Computed values

Compound; Space group; Case; Functional; Remark; Result
clean GaAs(001)-β2(2×4); -; reaction GaCl3(g) → GaCl2* + Cl* (dissociative adsorption) at the two atoms of one dimer (bare As and bare As), the dimer is a top one, 2.55 nm² cell; r2SCAN+rVV10; -; "transition-state interatomic distance of the Ga–As bond made in the reaction 2.37 Å; transition-state interatomic distance of the Cl–As bond made in the reaction 2.41 Å; TS bond length of the Ga–Cl bond that is cleaved 4.67 Å; lower bound on the imaginary frequency of the transition state 60 cm⁻¹"
wurtzite ZnO doped with 8.33% Be on the cation sites; -; (0001) film, biaxial strain ε = -2%, one Zn₄₄Be₄O₄₈ quasirandom cell, no domain walls; DFT (LDA); not checked against measurements; "elastic constant C11 235 GPa; elastic constant C12 147 GPa; elastic constant C13 134 GPa; elastic constant C33 292 GPa; elastic constant C44 38 GPa"
bare (010) surface of β-Ga₂O₃; -; reaction GaCl3* + NH3(g) → GaCl3(NH3)* at a top Ga atom (originally bonded to 3 O), 1.37 nm^2 surface supercell; r2SCAN+rVV10; "not checked against measurements; a state may be metastable; the surface is metastable, as it has a lower form"; reaction energy of the ligand's uptake -0.81 eV
m-zirconia; -; F–H complex (F(O)–Hᵢ), most favourable atomic arrangement for each defect charge; hybrid DFT (HSE06); not checked against measurements; "ΔE^f (q = 0, hydrostatic, ΔV/V0 = -1.5%) 29 meV; ΔE^f (q = 0, hydrostatic, ΔV/V0 = +1.5%) -31 meV; formation energy at +2% (001) biaxial strain relative to the unstrained crystal, q = 0 -104 meV; strain-induced shift in formation energy for charge state q = 0, uniaxial stress along [100], ε = -1% 25 meV; strain-induced shift in formation energy for charge state q = 0, uniaxial stress along [100], ε = +1% -26 meV"
wurtzite GaN; P63mc; Si on Ga's site next to a vacancy of Ga, charge -1, spin 1/2, about C1 symmetry, nucleus: Si with 4 N at 1.69 to 1.81 Å, part of the defect, 5.15 Å from the atom with the most spin; r2SCAN on HSE06 geometries; the isotropic part lacks core polarization; "isotropic hyperfine constant a(²⁹Si) -0.39 MHz; ²⁹Si dipolar hyperfine coupling T (A∥ = a_iso + 2T) -0.12 MHz"
P on Si's site with added H near the interface of HfO2/SiO2 on Si0.75Ge0.25(001) strained to Si; -; 3.1 Å deep in Si₀.₇₅Ge₀.₂₅, from interface 1 at its top (001) face bordering SiO₂; HISS; "one site in one model; the passivant doesn't stay bonded at the defect; the same calculation in HSE06 missed its lab check"; +2/0 CTL relative to the Si₀.₇₅Ge₀.₂₅ VBM 0.01 eV
MFM capacitor at V = 0 (film: Pca21 Hf₀.₅Zr₀.₅O₂ (001), both electrodes: W (110)); -; 8 cation planes thick, ordered alloy, bcc W strained to fit the film, abrupt single-domain model, polarization counted from cubic fluorite, with Nb in place of all the outermost cations and 1/2 O added for each outermost cation at its top interface, polarized away from the top interface; r2SCAN+rVV10; not checked against measurements; shift in the top-electrode electron injection barrier, referenced to the stoichiometric interface 0.08 eV
a-Si₃N₄ surface bearing 4.3 NH₂ groups and 4.3 NH groups per nm²; -; SiH3Cl adsorbed, simulation cell cross-section 1.16 nm²; HSE06-D3(BJ)//r2SCAN+rVV10; "not checked against measurements; one patch of a glass that a learned potential made; the slab has a lower form"; energy of molecular adsorption, with negative values meaning bound -1.04 eV
diamond-cubic germanium; Fd3̄m, No. 227; interstitial P, in the q = +1 charge state; hybrid DFT (HSE06); from a small supercell, whose images affect the defect strongly; "6th shortest P–Ge interatomic distance 3.17 Å; spring constant along the line from phosphorus to the 6th closest germanium atom 0.4 eV/Å²"
C54 TiSi2(001) under a thin melt-quenched SiO2 layer; -; layer of 38 atoms per nm², mean of 2 samples, 157 Å² surface cell, with a the shortest axis and c the longest; DFT (r2SCAN); "not checked against measurements; a learned potential made the layer; the bare face reconstructs in this cell"; "share of surface-reflected electrons that conserve k∥ 0.39; R_inter (fraction of electrons reflected into another band) 0.50"
the coincidence interface of Ir(111) with N-terminated TiN(111); -; matched at 16:13 surface cells, rotated by 13.9°, TiN strained by 0.8% and 0.8%; r2SCAN+rVV10; "the same calculation in r2SCAN missed its lab check; an idealized interface"; "work of adhesion 2.51 J m-2; work of separation W_sep without interfacial atom transfer 3.21 J m-2"
gaseous Nb(SiH3)Cl4; -; -; PBE0-D3(BJ); -; "permanent dipole moment 0.33 D; E_HOMO -7.65 eV; theoretical ε_LUMO − ε_HOMO 3.94 eV; zero-point vibrational energy 78.9 kJ/mol; standard absolute molar entropy, 298 K 436 J/(mol K); wavenumber of the strongest IR-active mode in the harmonic approximation 842 cm⁻¹"
Si substituting for Al paired with C substituting for N at the 180° domain wall on (101̄0) in wurtzite AlN; -; zigzag IDB* with a defect of charge 0 per 93 Å² of wall, located at (0.333, 0.667, 0) and (0.333, 0.667, -0.5) in non-polar parent coordinates; r2SCAN+rVV10; -; "smallest Si bond length, most stable domain-wall configuration 1.78 Å; Bader charge on Si at the lowest-energy domain-wall site 3.10 e; smallest C bond length, most stable domain-wall configuration 1.78 Å; Bader charge on C at the lowest-energy domain-wall site -3.06 e; shortest Si bond length in the preferred domain 1.79 Å; Bader charge of Si in its preferred domain 3.08 e"
Rh₂Si; Pnma, No. 62; (101)-oriented surface, outer planes as cut: Rh/Si/Rh/Rh at depths of 0.0/0.2/0.6/1.4 Å, axes: 5.5 × 3.9 × 7.4 Å; RPBE//rev-vdW-DF2; not checked against measurements; surface formation energy 1.89 J m-2
removal of one fluorine atom from an isolated InF₂(NH₂) molecule to leave InF(NH₂); -; -; r2SCAN-D4//ωB97X-D3(BJ); not checked against measurements; 0 K bond dissociation energy 4.52 eV
Pd diffusion along the Σ9 (221)[11̄0] STGB in fcc Au; -; -; DFT (PBEsol); the same calculation in r2SCAN missed its lab check; "excess energy of Pd on a substitutional site over the most favorable Pd configuration there 0.00 eV; excess energy of the Pd_Au–V_Au defect complex over the most favorable Pd state there 0.56 eV; ΔE of the Pd interstitial or interstitialcy vs. the most stable Pd configuration there 0.89 eV"
SiO₂/Si(001) interface; -; "Si dangling bond (backed by three O) (charge 0; spin moment 1 μB; 3.1 Å into the amorphous SiO2 from the interface; nearest its centre are Si at 0.0 Å, O at 1.6 Å and O at 1.6 Å) in a stack"; PBEsol on HSE06 geometries; "atoms' shifts narrowly missed their lab check; one small model of the interface"; "defect-induced initial-state O 1s CLS of a single atom at 3.5 Å from the centre of the defect 0.01 eV; defect-induced initial-state O 1s CLS of a single atom at 3.7 Å from the centre of the defect 0.01 eV; defect-induced initial-state O 1s binding-energy shift averaged over 2 atoms 3.8 Å from the defect center 0.01 eV; defect-induced initial-state O 1s binding-energy shift averaged over 3 atoms 3.9 Å from the defect center 0.00 eV; defect-induced initial-state O 1s CLS of a single atom at 4.0 Å from the centre of the defect -0.01 eV"
O vacancy in the vicinity of the a-Al₂O₃/a-HfO₂ interface; -; with the Fermi level at the a-HfO₂ VBM and O₂ molecules as reference state, 5.1 Å into a-Al₂O₃ from interface 2, 3 aluminum neighbors; hybrid DFT (HSE06); "one site in one model; not checked against measurements"; formation energy for a defect charge of 0 6.13 eV
Σ3 (112)[1-10] symmetric tilt grain boundary in rock-salt TaC; -; -; r2SCAN + Landauer transport; "this method missed its lab check on pure metals' clean boundaries; may not be converged"; "RA 1.57 fΩ m²; mean electron reflectivity 63.5 %; Landauer conductance per unit area 0.4051 ×10¹⁵ S/m²"
an isolated pair of neutral O and Si atoms; -; lowest electronic state found, spin-unrestricted; scalar-relativistic r2SCAN; -; "N↑ − N↓ at 0.1 Å separation 4; N↑ − N↓ at 0.125 Å separation 2; N↑ − N↓ at 0.15 Å separation 2; N↑ − N↓ at 0.2 Å separation 2; N↑ − N↓ at 0.25 Å separation 2; N↑ − N↓ at 0.3 Å separation 2"
a-InZnO (In:Zn = 1:1); -; "O atom (neighbours Zn at 1.97 Å (which has 4 O), Zn at 1.99 Å (5 O), In at 2.21 Å (6 O), In at 2.29 Å (6 O); 2.65 Å from the defect) at interstitial H (charge 0; as H on metal; nearest metals Zn at 1.8 Å, Zn at 1.8 Å, Zn at 2.9 Å, Zn at 3.1 Å and In at 3.6 Å)"; DFT (r2SCAN); "a learned potential made the glass; this form is never the stable one in HSE06"; "atomic s spin population ρs in the PAW sphere 0.002 electrons; α minus β p-electron population in the atom's PAW sphere 0.069 electrons"
non-polar orthorhombic (Pbcn) HfO2 with N on 3.12% of the anion sites and compensating vacancies on 1.56% of the O sites; -; variable-cell relaxation to zero stress, Hf₃₂O₆₁N₂ supercell; r2SCAN+rVV10; -; "mean net Bader charge of Hf 2.72 e; mean net Bader charge of O -1.37 e; mean net Bader charge of N -1.67 e"
CH₃CH(CH₃)NCHCHNC(CH₂)CH₃ adsorbate on the Al/Ni-terminated NiAl(110) facet; -; -; r2SCAN+rVV10//rev-vdW-DF2; the same calculation in rev-vdW-DF2 missed its lab check on binding energies; "harmonic ΔG_ads at 200 °C, 10 Pa -1.41 eV; harmonic ΔG_ads at 300 °C, 10 Pa -1.06 eV; harmonic ΔG_ads at 400 °C, 10 Pa -0.72 eV"
zinc-blende gallium phosphide; -; interstitial Cu, q = +1, n_def = 1 × 10²⁰ cm⁻³, no scattering by free carriers; r2SCAN + T-matrix and Boltzmann transport; "this method missed its lab check on dopants that give free carriers; the defect's scattering is probably a little low; may not be converged in the phonon mesh"; LTC at 300 K with the defect modelled as massless and altering only the interatomic force constants 59.3 W/(m K)
bare Ru(0001) surface; -; "reaction [CH3S]* + HfCl4 → Cl* + [CH3S]HfCl3 at a full inhibitor layer of methanethiol (bound by MeSH → CH3S* + ½ H2; 6.3 per nm²), 1.57 nm² supercell, gas pressure 10 Pa"; transition-state theory on optB88-vdW//r2SCAN+rVV10; "not checked against measurements; a higher saddle may lie on the way; from a constrained structure, not a true saddle; the separated products may be too high; with estimated vibrations"; "common logarithm of the net per-site reaction rate in s⁻¹ at 150 °C, competition from other reactions ignored -9.6; common logarithm of the net per-site reaction rate in s⁻¹ at 250 °C, competition from other reactions ignored -6.8; common logarithm of the net per-site reaction rate in s⁻¹ at 350 °C, competition from other reactions ignored -4.8"
amorphous SiO₂ with a free OH density of 1.4 nm⁻²; -; etch step (*O)3SiF + HF(g) → (*O)2SiF2 + *OH (HF breaking the Si-O back bond, with a neighbouring group of the surface as the proton's relay), Si site with initial bond lengths Si-F 1.58 Å and Si-O 1.63, 1.63, 1.65 Å, breaking the 1.63 Å bond, 1.45 nm² cell; HSE06-D3(BJ)//r2SCAN+rVV10; "one patch of a glass that a learned potential made; one site of one small amorphous model; other bonds change too; the product has a lower form; the surface is metastable, as it has a lower form"; theoretical bandgap of the thin slab with surface states in the adsorbed-product configuration 6.84 eV
amorphous 4:2:3 indium-gallium-zinc oxide; -; Zn atom (bonded to 4 O at 1.93 to 2.09 Å), melt-quench model no. 4, without defects; HSE06 on r2SCAN geometries; "such values missed their lab check; a learned potential made the glass"; ⁶⁷Zn quadrupolar coupling constant C_Q 22.6 MHz
reaction AlH3(N(CH3)3)* → AlH2(N(CH3)3)* + H* on Al-terminated θ-CuAl2(001); -; -; RPBE//rev-vdW-DF2; -; "Ea from the adsorbed reactant 0.66 eV; Ea,app (from the gas-phase reactant) -0.39 eV"
Si(110), with one H on each top Si atom, after replacing 9.6 H per nm² by F; -; 1.25 nm² cell; r2SCAN+rVV10; -; number of broken back bonds per cell 0.0
SiF₂(ads) → SiF(ads) + F(ads) on Si-terminated Mo₅Si₃(110); -; -; RPBE//rev-vdW-DF2; not checked against measurements; ΔEr (each adsorbed species calculated separately) 0.50 eV
reaction SiN(C(CH3)(NCH(CH3)2))(CH(CH3)2)* → iPr-amd* + Si* on Ni-terminated δ-Ni2Si(100) (axes b < a < c); -; iPr-amd: N,N'-diisopropylacetamidinate; optB88-vdW//rev-vdW-DF2; "not checked against measurements; the surface itself rearranges"; ΔEr (each adsorbed species calculated separately) 0.17 eV
Al substituting for Zr paired with an O vacancy at the 180° domain wall on (010) in polar orthorhombic (Pca2₁) ZrO₂; -; Pbca-type DW (tetragonal-mode reversal, no polar-layer shift), charge state +1, complex at (0, 0, 0) and (-0.25, -0.25, 0.25) of the nonpolar parent, 3-coordinate O site, 54 Å² of DW per complex, DW migration with O crossing the cation plane; HSE06 on r2SCAN+rVV10 geometries; not checked against measurements; barrier to domain-wall motion in the defect-free reference, same wall area 0.768 eV